{"compound": "SiO2 on the polar faces of 4H-SiC", "system": "added P atom (bonded to 3 Si at 2.17 to 2.19 Å; 0.3 Å into the 4H-SiC from the interface at the C face (000-1) of 4H-SiC) at a C dangling bond (backed by three Si) with P in place of the C (charge 0; 0.3 Å into the 4H-SiC from the interface at the C face (000-1) of 4H-SiC) in a stack", "method": "hybrid DFT (HSE06)", "remark": "one small model of the interface", "ground-state intrinsic atomic orbital charge q_IAO of P [e]": -0.31}